Calculated properties

According to transition-state theory on r2SCAN+rVV10, the reaction HfCp(NMe2)3 → Hf(C5H5)(NMe2)2* + NMe2* (HfCp(NMe2)3 = (cyclopentadienyl)tris(dimethylamido)hafnium) at a full inhibitor layer of pivalic acid (bound by tBuCOOH → C5H9O2* + ½ H2; 3.4 per nm²) on clean Cu(111) (1.48 nm² cell, gas at 10 Pa) (remark: not checked against measurements; a structure isn't fully relaxed; from a constrained structure, not a true saddle; the final products' energy is unknown; the inhibitors move aside, over an unknown barrier; with estimated vibrations) has a log10 of the net rate per site in s⁻¹ at 150 °C, for this reaction in the absence of competing ones of -43.2, a log10 of the net rate per site in s⁻¹ at 250 °C, for this reaction in the absence of competing ones of -36.0 and a log10 of the net rate per site in s⁻¹ at 350 °C, for this reaction in the absence of competing ones of -31.1.
At the transition-state theory on CCSD(T)//PBE0-D3(BJ) level, the gas-phase reaction InH3 + HF → InH2F + H2 (remark: not checked against measurements; the barrier from the reactants' complex may be much higher) shows a lg(k′/s⁻¹) at 200 °C and 100 Pa coreactant partial pressure, pseudo-first-order of 1.5, a lg(k′/s⁻¹) at 300 °C and 100 Pa coreactant partial pressure, pseudo-first-order of 1.9 and a lg(k′/s⁻¹) at 400 °C and 100 Pa coreactant partial pressure, pseudo-first-order of 2.2.
According to HSE06 on r2SCAN+rVV10 geometries, Gd-doped zinc-blende GaN (4.17% of cations replaced) (stress-free, one quasi-random Ga46Gd2N48 cell) (remark: not checked against measurements; 4f levels left out) has a ΔE_VBM with respect to the wurtzite phase (aligned at anion sites) of 0.00 eV and a conduction band edge position relative to the wurtzite conduction band edge, aligned at the anions of -0.17 eV.
According to rev-vdW-DF2, surface-bound MoNBr3 on (001)-oriented, Mo/N-terminated beta-phase Mo2N has a sum of net atomic Bader charges over the adsorbate of -1.31 e, a work function shift on adsorption at 1 adsorbate per 1.08 nm² of 0.48 eV and a maximum harmonic vibrational wavenumber of the adsorbate of 832 cm-1.
According to HSE06 on r2SCAN+rVV10 geometries, zinc blende GaN with La on 25% of the cation sites (stress-free, one quasi-random Ga36La12N48 cell) (remark: not checked against measurements) has a ΔE_VBM with respect to the wurtzite phase (aligned at anion sites) of 0.01 eV and a conduction band edge position relative to the wurtzite conduction band edge, aligned at the anions of -0.08 eV.
According to r2SCAN+rVV10, wurtzite-structure AlN with 33.3% of its cation sites occupied by Y ((0001) film at -3% biaxial strain, one quasi-random Al32Y16N48 cell) (remark: this method missed its lab check) has an ε∞ perpendicular to c of 5.22 and an out-of-plane optical dielectric constant (parallel to c) of 5.28.
According to optB88-vdW//rev-vdW-DF2, the reaction Al(C2H5)3* → Al(C2H5)2* + C2H5* on Al-terminated θ-CuAl2(001) precovered with 2.2 dmap per nm² (1.83 nm² cell, dmap: 1-dimethylamino-2-propoxide) (remark: the same calculation in rev-vdW-DF2 missed its lab check on clean surfaces' barriers; the layer rearranges into a higher form than its reference, and a lower one may exist; it binds differently on the clean surface; the clean surface's cell may differ in width) has a transition-state energy relative to that on the clean surface, both referenced to the gas phase of 0.70 eV.
According to HSE06//r2SCAN+rVV10, the reaction O(surface) + 2 HF(g) → 2 F(surface) + H2O(g) on rearranged form of fluorinated monoclinic HfO2(-111), with F, after replacing 1.5 O per nm² by 2 F each (1.31 nm² cell) (remark: not checked against measurements; a rebuilt layer, which a real surface needn't reach) has a cumulative average reaction energy up to this coverage, starting from zero of -1.26 eV and an incremental reaction energy, averaged from 0.8 per nm² up to this coverage of -1.34 eV.
At the ωB97X-D3(BJ) level, gaseous NiPr2⁻ (singlet, anion of: diisopropylaminyl radical) shows a minimum Hirshfeld charge on a single CH3 group of -0.11 e, a most positive Hirshfeld charge on a single CH3 group of -0.10 e, a net Hirshfeld charge on each CH fragment of -0.07 e and a charge on the N atom from Hirshfeld population analysis (HPA) of -0.43 e.
According to RPBE//rev-vdW-DF2, cyclo[C(CH2CH3)(O)CCHCHCH]* + O* → cyclo[C(CH2CH3)(O)CCCHCH]* + OH* on Ru(10-15) has a reaction barrier referenced to the separately adsorbed reactants of 1.61 eV.
At the RPBE-D3//r2SCAN+rVV10 level, CO adsorbed on the clean, buckled-dimer Si(100)-p(2×2) surface (coverage 0.85 per nm², intact) (remark: the same calculation in r2SCAN+rVV10 missed its lab check) shows an adsorption energy (negative if bound) of -0.86 eV.
According to r²SCAN, wurtzite ZnO with Na on 8.33% of the cation sites and Ga on 8.33% of the cation sites (stress-free, one quasi-random Zn40Na4Ga4O48 cell) (remark: not checked against measurements) has a squared thickness-mode coupling factor k_t² of 9.0 %.